Computed values

rhombohedral Al-Mo compound Al5Mo in R-3c, Mo-rich by 0.2 at.% by r2SCAN + dilute-defect thermodynamics (remark: this method missed its lab check on diffusion in compounds) → Q_eff for basal-plane diffusion via Al vacancies at 300 °C, E_f + E_m 1.05 eV, effective activation energy for diffusion in the basal plane via the Mo antisite-vacancy pair at 300 °C (formation + migration) 2.19 eV, Q_eff (E_f + E_m) for diffusion via Al interstitials, ⊥ c, 300 °C 5.34 eV
gaseous Ta(NH2)2⁺, triplet, cation of: diamidotantalum by PBE0-D3(BJ)//ωB97X-D3(BJ) (remark: the singlet is spin-contaminated, so the true gap may differ much; a ground state's spin is unsure) → S–T gap E_singlet − E_triplet (without ZPVE) 0.09 eV
BF2* → BF* + F* on Mo(321) precovered with 23.4 B/nm², simulation cell of 1.11 nm² in the surface plane by r2SCAN+rVV10//rev-vdW-DF2 (remark: the same calculation in rev-vdW-DF2 missed its lab check on clean surfaces' barriers; the surface itself rearranges; the layer rearranges into a lower form than its reference; the layer has a lower arrangement that the search missed; the barrier may be too high, as the path starts above the reactants' lowest state) → activation barrier for the back reaction starting from separately adsorbed products 0.93 eV
polar Pca2₁ phase of HfO2 with 6.25 cat.% Sc and compensating vacancies on 1.56% of O sites, stress-free, single Hf30Sc2O63 special quasirandom structure, collective polarization reversal through the Pbcm intermediate with oxygen crossing the cation planes by PBEsol (remark: the same calculation in r2SCAN+rVV10 missed its lab check; real films switch at far lower fields) → intrinsic coercive field from the maximum slope of the switching path, forward 18.6 MV/cm, homogeneous-switching coercive field from the path's steepest slope, backward 18.3 MV/cm
Si-O bond breaking by H3PO4(aq) plus H3O⁺(aq) in SiO2 modeled as a Si(OSiH3)3-OH cluster, associative route in 1 M pre-associated etchant with 3 extra explicit solvent waters by ωB97M-V/C-PCM//B3LYP-D4 (remark: this method missed its lab check; the change with temperature is unreliable) → log10 of the Eyring rate constant per bond (s⁻¹) at 80 °C and 1 M preassociated etchant 1.5, log10 of the Eyring rate constant per bond (s⁻¹) at 160 °C and 1 M preassociated etchant 1.7
TiCl2 on the Al-terminated (110) surface of Al3Ti by RPBE//rev-vdW-DF2 (remark: the same calculation in rev-vdW-DF2 missed its lab check) → ΔE_f (vs. Ti(s), HCl(g), H2(g)) -3.06 eV
reaction [TaO(OH)3(H2O)2] + C4H6O6 ⇌ [Ta(C4H4O6)(OH)3(H2O)] + 2 H2O in aqueous solution, ligand, in any protonation state: L-tartrate by ωB97M-V/SMD//B3LYP-D4 with 12 explicit outer waters plus a DLPNO-CCSD(T) correction found without them (remark: not checked against measurements, and ωB97M-V/SMD's mean absolute error on binding constants is 1.8 log units) → logarithmic equilibrium constant log K at 25 °C 3.2
Ir 6-atom cluster supported on TiN(111) with a complete O layer occupying the next layer of N sites, unreacted with the surface by r2SCAN+rVV10 (remark: this method missed its lab check; an idealized termination) → energy of the heaped or upright form less the flat-lying form -2.18 eV